r²SCAN predicts that BaFe$_4$Sb$_{12}$ (Im$\bar{3}$) has an average volume per atom of 23.3 Å3/atom.
r²SCAN gives BaGa (Pm-3m) a site magnetic moment (max.) of 0.56 Bohr magnetons, a μ_0M_s of 0.00 T, an absolute DOS spin polarization at E$_F$ of 0.0 % and a FM stabilisation energy against the most favourable competing order of -39 meV per magnetic atom.